Cs2(UO2)2(SO4)3 (P-421m), (001) surface, ending in half a plane of Cs over Cs by r2SCAN -> displacement of surface cesium atoms away from the middle of the slab -0.53 Å
La5Rh2 (C2/c), (001)-oriented surface, LaRh termination above La by r2SCAN -> displacement of surface lanthanum atoms away from the middle of the slab -0.12 Å, displacement of surface rhodium atoms away from the middle of the slab -0.36 Å
SrCu2Si (R-3m), (0001)-oriented surface, half a plane of Sr termination above Cu by r2SCAN -> displacement of surface strontium atoms away from the middle of the slab -0.15 Å
Ta3ZnN (Cmcm), (010)-oriented surface, Zn termination above 2 Ta by r2SCAN -> displacement of surface zinc atoms away from the middle of the slab 0.18 Å
ZnVO3 (Cmcm), (101)-oriented surface, ZnVO3 termination above ZnVO3 by r²SCAN+U -> displacement of surface zinc atoms away from the middle of the slab -0.08 Å, displacement of surface vanadium atoms away from the middle of the slab -0.11 Å
Ba2Cd(BO3)2 (C2/m), (001)-oriented surface, Ba termination above 2 O by r2SCAN -> displacement of surface barium atoms away from the middle of the slab -0.10 Å
Zr4BN2 (Cmcm), (130)-oriented surface, ZrB termination above 2 Zr by r2SCAN -> displacement of surface boron atoms away from the middle of the slab -0.12 Å, displacement of surface zirconium atoms away from the middle of the slab -0.09 Å
SrRh2P2 (I4/mmm), (103)-oriented surface, Rh termination above P by r2SCAN -> displacement of surface rhodium atoms away from the middle of the slab -0.36 Å
6H-perovskite Ba3MgIr2O9, (10-10)-oriented surface, half a plane of Ba2Mg2 termination above O by r2SCAN -> displacement of surface barium atoms away from the middle of the slab -0.16 Å, displacement of surface magnesium atoms away from the middle of the slab -0.40 Å
BaFe4O7 (P6_3/m), (10-11)-oriented surface, half a plane of O termination above Ba (out of BaO2), 2 O (out of BaO2), Fe, Fe, O, half a plane of O and Fe by r²SCAN+U -> displacement of surface oxygen atoms away from the middle of the slab 0.08 Å
SrTa2O6 (C2/m), (010)-oriented surface, SrTa2O6 termination above SrTa2O6 by r2SCAN -> displacement of surface strontium atoms away from the middle of the slab -0.11 Å, displacement of surface tantalum atoms away from the middle of the slab -0.10 Å
Cu2(PO4)F (C2/c), (001) surface, ending in half a plane of Cu over OF, 2 O, Cu, O, P, P, O, Cu, 2 O, OF and 2 Cu by r2SCAN -> displacement of surface copper atoms away from the middle of the slab -0.63 Å
ThCr2Si2-type BaRh2As2, (103)-oriented surface, Rh termination above As by r2SCAN -> displacement of surface rhodium atoms away from the middle of the slab -0.35 Å
Sr2YAlS5 (Cmc2_1), (100)-oriented surface, Sr2YAlS5 termination above Sr2YAlS5 by r2SCAN -> displacement of surface aluminum atoms away from the middle of the slab -0.41 Å, displacement of surface yttrium atoms away from the middle of the slab -0.25 Å, displacement of surface strontium atoms away from the middle of the slab -0.25 Å
Pd5AuGe (P4/mmm), (112)-oriented surface, 2 Pd termination above PdAuGe by r2SCAN -> displacement of surface palladium atoms away from the middle of the slab -0.06 Å
Hf2Au (I4/mmm), (101)-oriented surface, half a plane of Au termination above Hf by r2SCAN -> displacement of surface gold atoms away from the middle of the slab -0.14 Å
Ba(PF6)F (P-1), (001)-oriented surface, half a plane of F termination above F and F by r2SCAN -> displacement of surface fluorine atoms away from the middle of the slab 0.03 Å
CrSn2 (Fddd), (010)-oriented surface, half a plane of Cr2Sn2 termination above Sn, Sn, Cr2Sn2 and Sn by r2SCAN -> displacement of surface chromium atoms away from the middle of the slab -0.14 Å, displacement of surface tin atoms away from the middle of the slab 0.05 Å
B2 YbTl, (100)-oriented surface, half a plane of Tl termination above Yb by r2SCAN -> displacement of surface thallium atoms away from the middle of the slab -0.08 Å
CaB2O4(I), (001)-oriented surface, O termination above B by r2SCAN -> displacement of surface oxygen atoms away from the middle of the slab -0.24 Å
CuScSnSeS2 (Cmcm), (010)-oriented surface, Sn termination above 2 S by r2SCAN -> displacement of surface tin atoms away from the middle of the slab -0.39 Å
YbPdAl (Pnma), (101)-oriented surface, YbPd termination above Yb by r2SCAN -> displacement of surface ytterbium atoms away from the middle of the slab 0.01 Å, displacement of surface palladium atoms away from the middle of the slab -0.20 Å
NaLuP2S6 (P-1), (101)-oriented surface, S termination above S and S by r2SCAN -> displacement of surface sulfur atoms away from the middle of the slab -0.01 Å
Ba2TeF2 (I4/mmm), (001)-oriented surface, half a plane of Te termination above Ba by r²SCAN+rVV10 -> displacement of surface tellurium atoms away from the middle of the slab -0.48 Å
MgAu2Ga (P6_3/mmc), (10-12)-oriented surface, half a plane of Au termination above MgAu by r2SCAN -> displacement of surface gold atoms away from the middle of the slab -0.37 Å
Sc6InS4 (Cmcm), (001)-oriented surface, half a plane of Sc termination above S by r2SCAN -> displacement of surface scandium atoms away from the middle of the slab -0.31 Å
DyScSb (P4/nmm), (001)-oriented surface, Dy termination above Sb by r²SCAN+rVV10 -> displacement of surface dysprosium atoms away from the middle of the slab -0.14 Å
LiEu2IrO6 (P2_1/c), (001)-oriented surface, half a plane of Eu2O2 termination above 2 O, LiIr, 2 O, Eu2O2 and 2 O by r2SCAN -> displacement of surface oxygen atoms away from the middle of the slab 0.06 Å, displacement of surface europium atoms away from the middle of the slab -0.34 Å
ErCo2B2 (I4/mmm), (101)-oriented surface, half a plane of Er termination above Co by r2SCAN -> displacement of surface erbium atoms away from the middle of the slab -0.17 Å
B33 ZrNi (Cmcm), (021) surface, ending in Ni over Zr by r2SCAN -> displacement of surface nickel atoms away from the middle of the slab -0.14 Å
Li3RhH6 (Pnma), (101) surface, ending in H (out of LiH) over Li, Li (out of LiH) and 2 H by r2SCAN -> displacement of surface hydrogen atoms away from the middle of the slab 0.06 Å
scheelite-type BaMoO4 (I41/a), (001) surface, ending in 2 O over BaMo by r2SCAN -> displacement of surface oxygen atoms away from the middle of the slab -0.11 Å